Pt at a Σ = 13 (431)[-111] symmetric tilt GB in body-centred cubic Mo, substituting on the most compressed Mo site, one solute atom per 1.01 nm²
functional: r²SCAN
remark: this method missed its lab check
segregation energy from a substitutional site in bulk Mo (negative if bound): -1.05 eV

the reaction H2* → 2 H* on Si-terminated MnP-type RhSi(011) (axes b < a < c) precovered with 15.2 H per nm², 1.58 nm² cell
functional: harmonic transition-state theory on r²SCAN+rVV10//rev-vdW-DF2
remark: the same calculation in rev-vdW-DF2 missed its lab check on clean surfaces' barriers; any barrier to entering the layer is left out
log10 of the reaction probability per collision from the gas (300 °C, if the layer doesn't block it): -3.2

3C polytype of SiC (F-43m) with titanium substituting for 3.12% of the carbon at a dopant density of 1.5×10²¹ cm⁻³, periodic array of neutral dopants, at the undoped r2SCAN lattice, site symmetry 3m
functional: r²SCAN
remark: not checked against measurements
mean nearest-neighbor distance of Ti: 2.336 Å
shortest nearest-neighbor distance of Ti: 2.254 Å
longest nearest-neighbor distance of Ti: 2.736 Å
displacement of Ti from the lattice site: 1.12 Å
mean nearest-neighbor distance of the replaced atom in the undoped host: 1.887 Å
mean linear lattice strain if the cell were freed: 0.652 %

In2O3 with an amorphous structure, O atom (bonded to 3 In at 2.06 to 2.17 Å), defect-free, quenched sample 6
functional: r²SCAN
remark: such values missed their lab check; a learned potential made the glass
quadrupole coupling C_Q of ¹⁷O: 4.69 MHz
field-gradient asymmetry η: 0.49

clean GaN(10-10), surface Ga atom (bonded to 3 N, and to O of the adsorbate; level with the adsorbate-free surface's top heavy atom; Ga-N 1.85 to 1.98 Å, Ga-adsorbate O 1.89 Å) beside reacted hexafluoroacetylacetone (enol) (split into C5HF6O2 (on Ga and N) and H (on N)), coverage 1.01 per nm²
functional: r²SCAN on r²SCAN+rVV10 geometries
remark: other products may be lower
Bader charge of Ga (ground state): 1.69 e
Bader charge of Ga (with the core hole, counting its charge): 2.02 e

amorphous multicomponent oxide with In, Ga and Zn cations in a mole ratio of 2:1:3, Ga atom (neighbours O at 1.90, 1.91, 1.92, 1.98 and 2.14 Å; nearest metal Zn at 2.78 Å), defect-free, quenched sample 7
functional: r²SCAN ΔSCF
remark: not checked against measurements; a learned potential made the glass
core-level Ga 2p binding-energy shift (relative to its element's mean in the defect-free film): 0.13 eV

SiO2 on Si(001), O atom (bonded to 2 Si at 1.61 to 1.63 Å with an angle of 152°; 3.2 Å from the defect's centre; 0.4 Å into the amorphous SiO2 from the interface) at a regular Si-Si bond with added H (charge +1; 0.1 Å into the Si from the interface) in a stack
functional: HSE06
remark: one small model of the interface; the passivant doesn't stay bonded at the defect; the named bond stays whole, and another breaks
intrinsic-atomic-orbital (IAO) charge of O (ground state): -0.89 e

near-interfacial In_i defect in an a-Al2O3/a-InGaZn4O7 stack, 1.6 Å into the amorphous InGaZn4O7 from interface 2, bonded to 5 O at charge +3, bonded to 4 O + 1 Zn at charge +1
functional: HSE06
remark: one site in one model; the defect moves or rebonds away from this site; its depth differs with its charge
net spin moment (charge state +3): 0.00 μB
length of the In atom's shortest bond, to O (charge state +3): 2.037 Å
intrinsic atomic orbital (IAO) charge of the In atom (charge state +3): 1.23 e

Ge dangling bond back-bonded to two Ge and one O near the GeO2/Ge(001) interface, 0.9 Å into the Ge from interface 1, total charge -1, reaction: Ge-H → bare Ge + H in a nearby bond
functional: HISS
remark: one path at one site in one model; a carrier stays in the bands, so the reacting atoms have another charge; not checked against measurements
reaction energy (final less initial state): 1.54 eV

amorphous In-Ga oxide (In:Ga = 2:1), O atom (neighbours In at 2.02 Å (which has 6 O), In at 2.07 Å (5 O), In at 2.14 Å (6 O)), defect-free, quenched sample 2, 1 eV broadening, energy scale calibrated to ZnO's measured peak
functional: r²SCAN with half a core hole
remark: not checked against measurements; a learned potential made the glass
peak cross-section of the O K-edge absorption (1st of 3 peaks): 1.33 Mb
peak cross-section of the O K-edge absorption (2nd of 3 peaks): 0.79 Mb
peak cross-section of the O K-edge absorption (3rd of 3 peaks): 0.77 Mb

θ-aluminium oxide, Si–Si defect pair (Si_Al–Si_Al), charge -1, spin 1/2, on the Al site with 4 O at a mean 1.77 Å and the Al site with 6 O at a mean 1.93 Å, about Cs symmetry
functional: HSE06
remark: this charge is never the stable one
net spin on all the Al atoms: 0.34 electrons
net spin on all the O atoms: 0.37 electrons
net spin on all the Si atoms: 0.29 electrons

bixbyite yttrium(III) oxide, Si–vacancy defect pair (Si_Y–V_Y), charge -2, on the Y site with 6 O at 2.25 to 2.33 Å, atom: O with 1 Si at 1.64 Å and 2 Y at 2.43 to 2.46 Å, 1.6 Å from the defect
functional: PBEsol ΔSCF on r²SCAN geometries
remark: such values missed their lab check
core-level O 1s binding-energy shift (relative to the perfect crystal): -0.07 eV